DFT results

Task: estimate the HLE17 result for the sodium palladium zinc oxide Na$_{2}$PdZnO$_{4}$ (P2/m, no. 10) (remark: doubtful).
Answer: hole conductivity effective mass (directional harmonic mean) 1.715 m_0

Task: estimate the r²SCAN result for ordered In$_{0.5}$Ga$_{0.5}$AlBAs$_{3}$ (Pm, no. 6).
Answer: hole conductivity effective mass (directional harmonic mean) 0.190 m_0 and ΔH$_{mix}$ relative to InAlBAs$_{3}$ (Pm) and GaAlBAs$_{3}$ (Pm) 2.718 meV atom⁻¹

Q: What does LDA give for the calcium tin sulfide CaSn$_{2}$S$_{3}$ (I4/mmm, no. 139) (remark: doubtful: the gap is so narrow that the bands may be inverted)?
A: The hole conductivity effective mass (directional harmonic mean) is 0.072 m_0.

Q: What does SCAN give for chalcopyrite MgSnSb$_{2}$?
A: The hole conductivity effective mass (directional harmonic mean) is 0.109 m_0.